Computed values

Within PET-OMAD-S (machine-learned potential), a neutral Cu vacancy (site 3 of 3) in Al6Cu3Ru [P3m1, No. 156] (40 atoms per supercell, pure elements as reference) is found to have an E_form of 1.36 eV.

Within DFT-r2SCAN, a neutral Ti vacancy in In5Ti2Zr [I4/mmm, No. 139] (32 atoms per supercell, pure elements as reference) is found to have an E_form of 1.09 eV.

A neutral Sr self-interstitial in SrBaSiO4 [P21/m, No. 11] (56 atoms per supercell, pure elements as reference) was studied in MACE-MPA-0+D3(BJ) (machine-learned potential), where its E_form equals 0.08 eV.

A neutral Co-on-B antisite defect (site 1 of 2) in Co4ScMgB4 [P4/mmm, No. 123] (40 atoms per supercell, pure elements as reference) was studied in PET-OMat-S (machine-learned potential), where its E_form equals 1.64 eV.

Within rVV10, the neutral F interstitial in In2BiSb3Te9 [P1, No. 1] (30 atoms per supercell, pure elements as reference) is found to have an E_form of -2.36 eV.

Within DFT-HSE06, a neutral Ge vacancy (site 5 of 5) in SnGe11 [P31m] (36-atom cell, Ge-rich) (remark: doubtful: it includes the strain energy of another functional's geometry) is found to have an E_form of 2.94 eV.

Within DFT-r2SCAN, a neutral Rh-on-Nb antisite defect (site 5 of 5) in RhNb14Ta [P4/mmm, No. 123] (32 atoms per supercell, pure elements as reference) is found to have an E_form of -0.91 eV.

A neutral O vacancy in RaMnTeO6 [P312] (27-atom cell, from the pure elements) was studied in r2SCAN+rVV10 (remark: doubtful: it includes the strain energy of another functional's geometry), where its E_form equals 3.32 eV.

Within DFT (LDA), a neutral Ag vacancy (next to 12 Ag) in CuAg7 [Cmmm, No. 65] (32-atom simulation cell, Ag-rich chemical potentials) (remark: doubtful: it includes the strain energy of another functional's geometry) is found to have an E_form of 1.26 eV.

A neutral Cs-on-Na antisite defect in VNaCs2O4 [P21/m, No. 11] (32 atoms per supercell, pure elements as reference) was studied in DFT-r2SCAN, where its E_form equals 0.96 eV.

Within OFR2, a neutral Ta vacancy in YTaCo4B4 [P4/mmm] (40-atom cell, from the pure elements) (remark: doubtful: it includes the strain energy of another functional's geometry) is found to have an E_form of 3.73 eV.

Within r2SCAN+SOC, a neutral Ca-on-Zn antisite defect in Zn2CaSrSi2 [P-3m1, No. 164] (24 atoms per supercell, pure elements as reference) is found to have an E_form of 1.89 eV.

Within DFT-HSE06, a neutral Mg vacancy in CuPt5Mg2 [I4/mmm, No. 139] (32 atoms per supercell, pure elements as reference) (remark: doubtful: it includes the strain energy of another functional's geometry) is found to have an E_form of 3.56 eV.

A neutral Sr vacancy (site 2 of 2) in CuSr [Pnma, No. 62] (32-atom simulation cell, Sr-rich chemical potentials) was studied in DFT-PBEsol, where its E_form equals 1.99 eV.

Within DFT-HSE06, a neutral Y-on-Lu antisite defect in LuYLa2O6 [P21/c, No. 14] (40 atoms per supercell, pure elements as reference) is found to have an E_form of 0.00 eV.

Within HSE06+D3(BJ), a neutral Ga vacancy (next to 1 In and 3 S) in In4Ga4S3Se5 [P3m1] (48-atom cell, from the pure elements) (remark: doubtful: it includes the strain energy of another functional's geometry) is found to have an E_form of 2.95 eV.